PBEsol on r2SCAN geometries predicts that dissolved Ca in TiN (space group Fm-3m) (rich limits set by the pure elements or spontaneous vacancies, ignoring other compounds) (remark: the same calculation in r2SCAN missed its lab check) has an equilibrium activation energy for diffusion by the Ti vacancy mechanism, relative to its most stable site (Ti-rich limit) of 6.38 eV and an equilibrium Ea for Ti-vacancy-assisted diffusion from the ground-state site, N-rich of 3.84 eV.
finite-field PBEsol predicts that those unreacted O-H bonds that were held in place (5 per cell) around the step O-SiH2I* + H2O → O-SiH2(OH)* + HI (earlier: SiH2I2 binds at O-H and loses I as HI) on SiO2(101) (α-cristobalite, 4.9 single silanols/nm²) (1.6 nm² cell) (remark: not checked against measurements; the product may have lower forms; each bond is taken as a local mode) has a total stretching-mode intensity IIR after the reaction step (surface-normal field) of 32 km/mol.
HSE06 on r2SCAN geometries gives ZnS (zinc sulfide) (space group P63mc) (wurtzite structure, in shear on (0001) along [1-100], other stresses relaxed) (remark: on a coarse k-mesh that may miss the band edges) an energy gap Eg at the strain of maximum r2SCAN stress of 2.68 eV.
transition-state theory on rev-vdW-DF2//r2SCAN+rVV10 predicts that the etch step Br2(g) → Br (on a further H) + Br (on a further Si), with the surface's Si-Si and Si-H parted, which frees HBr, with the surface's Si-H formed (the first reaction of Br2 near the Si-Si back bond of (*Si)2SiBr2; once the site has reacted with 1 HBr) on Si(111) with one H on each top Si atom (1.15 nm² cell) (remark: r2SCAN+rVV10 missed its lab check on barriers; another bond may react more easily) has a log10 of the reaction rate per free site (s⁻¹) from the gas at 1 Torr and 25 °C of -4.1, a log10 of the reaction rate per free site (s⁻¹) from the gas at 1 Torr and 250 °C of -1.6, a log10 of the reaction rate per free site (s⁻¹) from the gas at 1 Torr and 600 °C of -0.1, a log10(k/s⁻¹) from the adsorbed state at 25 °C of -0.1, a log10(k/s⁻¹) from the adsorbed state at 250 °C of 5.1 and a log10(k/s⁻¹) from the adsorbed state at 600 °C of 7.9.
DFT-r2SCAN predicts that the Mg_Al-V_Al associate in α-alumina (in its lowest form at each charge) (remark: the spin is unsure; not checked against measurements) has a defect relaxation volume in charge state -1 at EF = E_VBM of 6.0 Å^3 and a defect relaxation volume in charge state -1 at EF = E_CBM of -2.0 Å^3.
LAK + Landauer transport predicts that Zn at the Σ7(321)[-111] symmetric tilt GB in fcc Cu (substituting for Cu, 1.05 solute atoms per nm²) (remark: the same calculation in r2SCAN missed its lab check on pure metals' clean boundaries; may not be converged) has an excess specific resistance relative to the clean boundary of -0.011 fΩ m², an area-normalized resistance of 0.151 fΩ m², a mean reflection coefficient for electrons of 14.7 % and a specific Landauer conductance (per unit area) of 0.9741 ×10¹⁵ S/m².
DFT-r2SCAN predicts that an O atom (bonded to 1 In, 1 Ga and 1 Zn; to 1 In, 1 Ga and 2 Zn without the defect; 2.86 Å from the defect) at an O vacancy holding one H (charge +1; as H on metal; the missing O was bonded to 1 In and 2 Zn; nearest metals Zn at 1.7 Å, Zn at 1.7 Å, Zn at 2.8 Å, In at 3.0 Å and In at 3.3 Å) in amorphous In-Ga-Zn oxide (In:Ga:Zn = 1:1:4) (remark: such values missed their lab check; a learned potential made the glass; includes a lasting rearrangement of the glass) has a ¹⁷O NMR quadrupolar coupling parameter C_Q of 3.49 MHz and a η (EFG) of 0.31.
RPBE//rev-vdW-DF2 gives NH3(ads) → NH2(ads) + H(ads) on Me-amd-precovered (2.5 nm⁻²) Rh(111) (1.57 nm² cell, Me-amd: N,N'-dimethylacetamidinate) an activation energy from the adsorbed reactant of 1.24 eV, an Ea,rev (from separately adsorbed products) of 1.21 eV and a transition-state energy relative to the gas-phase reactant of 1.19 eV.
LAK ΔSCF on r2SCAN geometries gives an O atom (neighbours Ga at 1.83 Å (which has 4 O), Ga at 1.84 Å (4 O), In at 2.18 Å (2 O); 3.45 Å from the defect) at an O vacancy holding one H (charge -1; as H on metal; the missing O was bonded to 2 In and 1 Ga; nearest metals Ga at 1.6 Å, In at 2.4 Å, In at 2.5 Å, Ga at 3.2 Å and Ga at 3.4 Å) in amorphous In-Ga oxide (In:Ga = 1:2) (remark: not checked against measurements; a learned potential made the glass; metals trap two of the electrons, and in HSE06 such forms are almost never as stable as charge +1; includes a lasting rearrangement of the glass; without the cell's charged background, about 0.2 eV higher per unit of positive charge) an O 1s core-level binding energy shift relative to the O average in the defect-free film of 0.27 eV.
DFT-r2SCAN predicts that silver replacing germanium at the Shockley partial of 90° character in Ge (germanium) (space group Fd-3m) (Burgers vector 1/6⟨112⟩, line along ⟨110⟩, glide plane (111), core structure: glide set, with the double-period reconstruction, one defect per 16.1 Å of line) has a shortest interatomic distance from Ag in the bulk crystal (charge state -1) of 2.46 Å and a Löwdin charge of Ag in the bulk, charge state -1 of 0.73 e.
DFT-HSE06 predicts that a near-interface V_Ga-H defect in an Al2O3/GaN(0001) stack (0.8 Å into the GaN from interface 1, the Ga face, (0001), of GaN against Al2O3) (remark: one site in one model) has a net spin magnetic moment in charge state +3 of 1 μB, a closest-neighbor bond length of the H atom, to N, charge state +3 of 1.016 Å, an IAO partial charge on H (charge state +3) of 0.31 e and a maximum Hirshfeld spin moment on a single atom (N), charge state +3 of 0.46 μB.
r2SCAN-D4/SMD//B3LYP-D4 predicts that the aqueous oxidation of the Si-Ge bond of SiH2-Ge on an edge of a ten-atom cage cut from silicon and capped with H, as on a (100) face, with Si elsewhere (a cluster model of SiGe) by HO2⁻ (3 further explicit waters, etchant at 1 mol/L, multistep oxidation) (remark: this method missed its lab check) has a Gibbs free energy of the reactant complex relative to the separated reactants at 25 °C of 18.8 kJ/mol, a free energy of the Si–O bond-forming transition state TS1 relative to the isolated reactants at 25 °C of 36.7 kJ/mol, a ΔGIM relative to the sum of the isolated reactants (adduct intermediate, T = 25 °C) of 6.2 kJ/mol, a Gibbs free energy change from the free reactants to the second transition state (Ge–O bond forms as the Si–Ge and O–O bonds break) at 25 °C of 13.7 kJ/mol and a Gibbs free energy change from the separated reactants to the product complex at 25 °C of -380.5 kJ/mol.
B3LYP-D4/C-PCM predicts that the second transition state in the aqueous cleavage of the Si-F bond of Si(OH)3-F by acid hydrolysis with H3O⁺ (6 further explicit waters, etchant at 1 mol/L, associative path; at this point: H transfer) has an interatomic distance r(Si-F) for the bond to the departing group of 1.757 Å and a magnitude of the unstable-mode frequency of 553 cm-1.
DFT-r2SCAN gives Ta self-diffusion along the Σ11 (332)[1-10] symmetric tilt grain boundary in bcc Ta (remark: this method missed its lab check) a V_Ta migration barrier along [1-10] of 1.13 eV, a V_Ta migration barrier along [11-3] of 0.52 eV, a self-interstitial migration barrier along [1-10] (Ta) of 0.79 eV and a self-interstitial migration barrier along [11-3] (Ta) of 0.79 eV.
r2SCAN on r2SCAN+rVV10 geometries gives a Cl atom (bonded to Nb; Cl-Nb 2.34 Å) of intact adsorbed NbCl5 on Ir(111) with one fcc-bound O atom per four top-layer Ir atoms (2×2 periodicity) (coverage 0.98 per nm²) (remark: partly dissociated, with a bond stretched by over 18%; at best metastable, as a reacted form is lower; a bond of the surface opens) a Cl Bader charge (ground state) of -0.54 e, a Q_Bader of Cl (final state, incl. core-hole charge) of 0.04 e and a ΔN_Bader of the adsorbate (core-hole state minus ground state, overestimates charge transfer) of 0.72.
DFT-PBEsol predicts that the band of the C-H stretch of CH3 bonded to C (the higher in wavenumber of 2 such; one mode per cell) at the reacting site after the step ZnEt2 → ZnEt* + Et* on bare Mo(110) surface (1.1 nm² cell) (remark: the product may have lower forms) has an average interatomic distance in the bonds that stretch of 1.101 Å.